First-principles data

formula	system	functional	remark	result
4H-SiC(1-100)/SiO$_2$ interface structure	interstitial H (charge -1; 1.2 Å into the amorphous SiO2 from the interface; nearest its centre are H at 0.0 Å, O at 1.0 Å and C at 1.7 Å) in a stack	PBEsol on HSE06 geometries	atoms' shifts narrowly missed their lab check; one small model of the interface; its carriers may lie in a trap of the stack's own; the H stays a proton, with its electrons on the stack's own atoms	initial-state O 1s XPS shift produced by the defect at a single atomic site 2.9 Å from its center -0.41 eV; initial-state C 1s XPS shift produced by the defect at a single atomic site 3.0 Å from its center -0.50 eV; initial-state Si 2p XPS shift produced by the defect at a single atomic site 3.0 Å from its center -0.91 eV; initial-state O 1s XPS shift produced by the defect at a single atomic site 3.1 Å from its center -0.78 eV; initial-state Si 2p XPS shift produced by the defect at a single atomic site 3.3 Å from its center -0.62 eV; change in O 1s binding energy on introducing the defect (initial-state model, single atom, lower in value of 2 kinds of site 3.4 Å from the defect centre) -0.82 eV
a-Al$_2$O$_3$/1L-MoS$_2$ heterostructure	O dangling bond (backed by two Al) (charge -1; 1.6 Å into the amorphous Al2O3 from the interface; nearest its centre are O at 0.0 Å, Al at 1.7 Å and Al at 1.7 Å) in a stack	PBEsol on HSE06+D3(BJ) geometries	atoms' shifts narrowly missed their lab check; one small model of the interface	initial-state O 1s XPS shift produced by the defect at a single atomic site 0.0 Å from its center -3.33 eV; mean initial-state Al 2p core-level shift (CLS) in binding energy due to the defect for 2 atoms at 1.7 Å from its centre -1.29 eV; initial-state O 1s XPS shift produced by the defect at a single atomic site 2.7 Å from its center -0.87 eV; initial-state O 1s XPS shift produced by the defect at a single atomic site 2.8 Å from its center -0.63 eV; initial-state O 1s XPS shift produced by the defect at a single atomic site 2.9 Å from its center -0.55 eV; initial-state O 1s XPS shift produced by the defect at a single atomic site 3.0 Å from its center -0.54 eV
a-HfO$_2$/a-InGaZnO$_4$ stack	interstitial O (charge -2; 1.1 Å into the amorphous InGaZnO4 from the interface; nearest its centre are O at 0.0 Å, Zn at 2.0 Å and Hf at 2.1 Å) in a stack	PBEsol on HSE06 geometries	atoms' shifts narrowly missed their lab check; one small model of the interface; includes a wider rearrangement of the stack; atoms move off their sites	defect-induced initial-state O 1s binding-energy shift for one atom 3.3 Å from the defect center (higher-valued of 2 site types at that distance) 0.06 eV; initial-state O 1s XPS shift produced by the defect at a single atomic site 3.4 Å from its center -0.23 eV; mean initial-state Zn 2p core-level shift (CLS) in binding energy due to the defect for 2 atoms at 3.5 Å from its centre -0.33 eV
a-HfO$_2$/a-Al$_2$O$_3$ stack	O vacancy (charge 0; 0.1 Å into the amorphous Al2O3 from the interface; nearest its centre are Al at 1.4 Å, Hf at 2.1 Å and Al at 2.1 Å) in a stack	PBEsol on HSE06 geometries	atoms' shifts narrowly missed their lab check; one small model of the interface; a lower structure may be missing	initial-state O 1s XPS shift produced by the defect at a single atomic site 3.1 Å from its center 0.08 eV; initial-state Al 2p XPS shift produced by the defect at a single atomic site 3.2 Å from its center -0.05 eV; initial-state Al 2p XPS shift produced by the defect at a single atomic site 3.3 Å from its center 0.08 eV; initial-state O 1s XPS shift produced by the defect at a single atomic site 3.5 Å from its center 0.00 eV
SiO$_2$/Si$_3$N$_4$	O vacancy (charge 0; 5.1 Å into the amorphous SiO2 from the interface; nearest its centre are Si at 1.3 Å, Si at 1.3 Å and O at 2.1 Å) in a stack	PBEsol on HSE06 geometries	atoms' shifts narrowly missed their lab check; one small model of the interface	initial-state O 1s XPS shift produced by the defect at a single atomic site 3.9 Å from its center -0.04 eV; initial-state Si 2p XPS shift produced by the defect at a single atomic site 4.0 Å from its center 0.03 eV; initial-state Si 2p XPS shift produced by the defect at a single atomic site 4.1 Å from its center 0.00 eV
amorphous SiO2 between Ru(0001) electrodes with 1.1 more O per nm²	N on O's site (4.4 Å into the amorphous SiO2 from the electrode's outer plane; nearest its centre are N at 0.0 Å, Si at 1.7 Å and Si at 1.7 Å) in a stack	PBEsol on r2SCAN geometries	atoms' shifts narrowly missed their lab check; one small model of the interface	initial-state O 1s XPS shift produced by the defect at a single atomic site 3.2 Å from its center -0.56 eV; initial-state O 1s XPS shift produced by the defect at a single atomic site 3.3 Å from its center -0.62 eV; initial-state Si 2p XPS shift produced by the defect at a single atomic site 3.5 Å from its center -0.72 eV; change in Si 2p binding energy on introducing the defect (initial-state model, single atom, lower in value of 2 kinds of site 3.6 Å from the defect centre) -0.64 eV; defect-induced initial-state Si 2p binding-energy shift for one atom 3.6 Å from the defect center (higher-valued of 2 site types at that distance) -0.54 eV; initial-state Si 2p XPS shift produced by the defect at a single atomic site 4.0 Å from its center -0.58 eV
Al$_2$O$_3$ on GaAs(001) (Ga-term.)	Ga dangling bond (backed by two As and one O) with Mg in place of the Ga (charge 0; at the interface; nearest its centre are Mg at 0.0 Å, O at 2.0 Å and O at 2.0 Å) in a stack	PBEsol on HSE06 geometries	atoms' shifts narrowly missed their lab check; one small model of the interface; includes a wider rearrangement of the stack; atoms move off their sites; the defect has rebonded away from its first site	change in O 1s binding energy on introducing the defect (initial-state model, single atom, lower in value of 2 kinds of site 2.0 Å from the defect centre) -0.61 eV; defect-induced initial-state O 1s binding-energy shift for one atom 2.0 Å from the defect center (higher-valued of 2 site types at that distance) -0.08 eV; initial-state O 1s XPS shift produced by the defect at a single atomic site 2.1 Å from its center 0.12 eV; initial-state As 3d XPS shift produced by the defect at a single atomic site 2.5 Å from its center -0.37 eV; initial-state Al 2p XPS shift produced by the defect at a single atomic site 2.6 Å from its center -0.63 eV; initial-state Ga 2p XPS shift produced by the defect at a single atomic site 3.0 Å from its center -0.28 eV
a-Al$_2$O$_3$/a-InGaZn$_4$O$_7$ stack	interstitial O (charge -2; 0.3 Å into the amorphous Al2O3 from the interface; nearest its centre are O at 0.0 Å, Al at 1.8 Å and Al at 1.8 Å) in a stack	PBEsol on HSE06 geometries	atoms' shifts narrowly missed their lab check; one small model of the interface; includes a wider rearrangement of the stack; atoms move off their sites	change in O 1s binding energy on introducing the defect (initial-state model, single atom, lower in value of 2 kinds of site 2.9 Å from the defect centre) -1.52 eV; defect-induced initial-state O 1s binding-energy shift for one atom 2.9 Å from the defect center (higher-valued of 2 site types at that distance) -0.98 eV; change in O 1s binding energy on introducing the defect (initial-state model, single atom, lower in value of 2 kinds of site 3.0 Å from the defect centre) -0.62 eV; defect-induced initial-state O 1s binding-energy shift for one atom 3.0 Å from the defect center (higher-valued of 2 site types at that distance) -0.09 eV; initial-state Zn 2p XPS shift produced by the defect at a single atomic site 3.0 Å from its center -0.33 eV; change in O 1s binding energy on introducing the defect (initial-state model, single atom, lower in value of 2 kinds of site 3.1 Å from the defect centre) -0.52 eV
a-SiO$_2$ on a-InGaZnO$_4$ (model 2)	O vacancy with added 2 H (charge +4; 0.2 Å into the amorphous SiO2 from the interface; nearest its centre are H at 0.9 Å, O at 1.7 Å and O at 1.8 Å) in a stack	PBEsol on HSE06 geometries	atoms' shifts narrowly missed their lab check; one small model of the interface; atoms move off their sites; the passivant doesn't stay bonded at the defect	change in O 1s binding energy on introducing the defect (initial-state model, single atom, lower in value of 2 kinds of site 3.2 Å from the defect centre) 1.22 eV; defect-induced initial-state O 1s binding-energy shift for one atom 3.2 Å from the defect center (higher-valued of 2 site types at that distance) 2.27 eV; initial-state In 3d XPS shift produced by the defect at a single atomic site 3.2 Å from its center 1.43 eV; initial-state O 1s XPS shift produced by the defect at a single atomic site 3.4 Å from its center 1.23 eV; initial-state Si 2p XPS shift produced by the defect at a single atomic site 3.4 Å from its center 1.07 eV; initial-state O 1s XPS shift produced by the defect at a single atomic site 3.9 Å from its center 1.44 eV
Al$_2$O$_3$-covered Al$_{0.25}$Ga$_{0.75}$N(0001)	Ga dangling bond (backed by three N) with added OH (charge 0; 0.3 Å into the amorphous Al2O3 from the interface at the Ga face (0001) of Al0.25Ga0.75N; nearest its centre are O at 0.6 Å, H at 1.1 Å and Ga at 1.4 Å) in a stack	PBEsol on HSE06 geometries	atoms' shifts narrowly missed their lab check; one small model of the interface; the glass has partly ordered	initial-state O 1s XPS shift produced by the defect at a single atomic site 3.0 Å from its center -0.34 eV; initial-state O 1s XPS shift produced by the defect at a single atomic site 3.1 Å from its center -0.34 eV; initial-state Al 2p XPS shift produced by the defect at a single atomic site 3.2 Å from its center -0.03 eV; initial-state O 1s XPS shift produced by the defect at a single atomic site 3.4 Å from its center 0.11 eV; initial-state Ga 2p XPS shift produced by the defect at a single atomic site 3.5 Å from its center -0.05 eV; initial-state Al 2p XPS shift produced by the defect at a single atomic site 3.5 Å from its center 0.08 eV
TiN(111)/o-Hf$_{0.5}$Zr$_{0.5}$O$_2$/TiN(111) capacitor with 5.6 excess O atoms/nm²	Cl on O's site (1.5 Å into the orthorhombic Hf0.5Zr0.5O2 from the electrode's outer plane that the polarization points towards; nearest its centre are Cl at 0.0 Å, Ti at 2.4 Å and Hf at 2.4 Å) in a stack	PBEsol on r2SCAN geometries	atoms' shifts narrowly missed their lab check; one small model of the interface; the oxide has a head-to-head domain wall	initial-state O 1s XPS shift produced by the defect at a single atomic site 2.8 Å from its center -0.08 eV; initial-state O 1s XPS shift produced by the defect at a single atomic site 2.9 Å from its center 0.12 eV; initial-state O 1s XPS shift produced by the defect at a single atomic site 3.0 Å from its center 0.07 eV; initial-state N 1s XPS shift produced by the defect at a single atomic site 3.0 Å from its center -0.03 eV; initial-state O 1s XPS shift produced by the defect at a single atomic site 3.1 Å from its center 0.03 eV; initial-state N 1s XPS shift produced by the defect at a single atomic site 3.1 Å from its center 0.06 eV
a-HfO$_2$/a-InGa$_3$Zn$_2$O$_8$ stack	O vacancy with added N (charge +5; 0.3 Å into the amorphous InGa3Zn2O8 from the interface; nearest its centre are N at 0.0 Å, O at 1.2 Å and O at 1.3 Å) in a stack	PBEsol on HSE06 geometries	atoms' shifts narrowly missed their lab check; one small model of the interface; includes a wider rearrangement of the stack; atoms move off their sites	initial-state O 1s XPS shift produced by the defect at a single atomic site 1.2 Å from its center 4.01 eV; initial-state O 1s XPS shift produced by the defect at a single atomic site 1.3 Å from its center 3.42 eV; initial-state Hf 4f XPS shift produced by the defect at a single atomic site 2.4 Å from its center 0.76 eV; initial-state O 1s XPS shift produced by the defect at a single atomic site 2.6 Å from its center 0.94 eV; initial-state O 1s XPS shift produced by the defect at a single atomic site 2.7 Å from its center 0.71 eV; initial-state In 3d XPS shift produced by the defect at a single atomic site 2.7 Å from its center 0.78 eV